We ran DFT-PBE on In₃SbP₂ [I4̄m2] (-1.5% equibiaxial strain in (110), other strain components zero) and found that its mean distance to the nearest neighbour is 2.624 Å, its shortest distance from P to its first shell of neighbours is 2.591 Å and its longest distance from P to its first shell of neighbours is 2.594 Å. When α-quartz SiO2 [P3221] (+3% biaxial strain in the (0001) plane, other dimensions held) is calculated with DFT-PBE, the mean distance to the nearest neighbour is 1.629 Å, the shortest distance from O to its first shell of neighbours is 1.629 Å and the longest distance from O to its first shell of neighbours is 1.630 Å. When ordered Sc₀.₆Al₀.₄N [R3̄m] (shear strain of +1.5% between the [11̄00] and [0001] directions) is calculated with DFT-PBEsol, the mean distance to the nearest neighbour is 2.121 Å, the shortest distance from Al to its first shell of neighbours is 2.076 Å and the longest distance from Al to its first shell of neighbours is 2.107 Å. When Fe₃PbSn [R3̄m] (shear strain of +3.6% between the [0001] and [11̄00] directions) is calculated with DFT-PBE, the mean distance to the nearest neighbour is 2.604 Å, the shortest distance from Fe to its first shell of neighbours is 2.510 Å and the longest distance from Fe to its first shell of neighbours is 2.911 Å. We ran DFT-PBEsol on ordered Fe₂Sb₀.₅As₀.₅ [P4mm] (-3.6% equibiaxial strain in (110), other strain components zero) and found that its mean distance to the nearest neighbour is 2.372 Å, its shortest distance from Fe to its first shell of neighbours is 2.348 Å and its longest distance from Fe to its first shell of neighbours is 2.640 Å. We ran DFT-PBE on a two-dimensional crystal of ordered GaSe₀.₅S₀.₅ (strained +2% along both in-plane axes) and found that its mean distance to the nearest neighbour is 2.415 Å, its height between the outermost atoms is 4.850 Å, its shortest distance from Se to its first shell of neighbours is 2.500 Å and its longest distance from Se to its first shell of neighbours is 2.514 Å. We ran DFT-PBEsol on VWSe₄ [Cmmm] (constrained to the NbWSe₄ lattice) and found that its mean distance to the nearest neighbour is 2.487 Å and its mean distance from the V site to its 6 nearest neighbours is 2.499 Å. When TaGeC2 [P3m1] (on the lattice of TaSiC2) is calculated with DFT-PBE, the mean distance to the nearest neighbour is 1.986 Å and the mean distance from the Ge site to its 4 nearest neighbours is 1.964 Å. We ran DFT (r2SCAN) on a two-dimensional crystal of TaIrTe₄ (strained +1% along both in-plane axes) and found that its mean distance to the nearest neighbour is 2.702 Å, its height between the outermost atoms is 3.962 Å, its shortest distance from Te to its first shell of neighbours is 2.648 Å and its longest distance from Te to its first shell of neighbours is 2.912 Å. We ran DFT-PBEsol on PdNi6Al [P4/mmm] (+1.6% biaxial strain in the (001) plane, other dimensions held) and found that its mean distance to the nearest neighbour is 2.512 Å, its shortest distance from Pd to its first shell of neighbours is 2.559 Å and its longest distance from Pd to its first shell of neighbours is 2.563 Å. We ran DFT-PBEsol on Cs₂Ag₄Cl₄IBr [Pm] (-2.4% [001] uniaxial strain, lateral dimensions fixed) and found that its mean distance to the nearest neighbour is 2.734 Å, its shortest distance from Ag to its first shell of neighbours is 2.545 Å and its longest distance from Ag to its first shell of neighbours is 2.904 Å. When FeCo₃S₈ [R3̄] (+2% equibiaxial strain in (0001), other strain components zero) is calculated with DFT-PBE, the mean distance to the nearest neighbour is 2.225 Å, the shortest distance from S to its first shell of neighbours is 2.125 Å and the longest distance from S to its first shell of neighbours is 2.341 Å. We ran DFT-PBEsol on RhO2 [P42/mnm] (+2.25% uniaxial strain along [110], other dimensions held) and found that its mean distance to the nearest neighbour is 1.956 Å, its shortest distance from O to its first shell of neighbours is 1.937 Å and its longest distance from O to its first shell of neighbours is 1.983 Å. We ran DFT-PBE on Co₅AgCu₂ [Pm] (+1.6% equibiaxial strain in (100), other strain components zero) and found that its mean distance to the nearest neighbour is 2.502 Å, its shortest distance from Ag to its first shell of neighbours is 2.570 Å and its longest distance from Ag to its first shell of neighbours is 2.668 Å. When Al₆N₃P₂As [P3m1] (constrained to the Ga₆N₃P₂As lattice) is calculated with DFT (r2SCAN), the mean distance to the nearest neighbour is 2.066 Å and the mean distance from the Al site to its first shell of neighbours is 2.133 Å. When BiSb3SeTe5 [Cm] (+2.4% biaxial strain in the (010) plane, other dimensions held) is calculated with PBE+D3(BJ), the mean distance to the nearest neighbour is 2.994 Å, the shortest distance from Sb to its first shell of neighbours is 2.846 Å and the longest distance from Sb to its first shell of neighbours is 3.256 Å.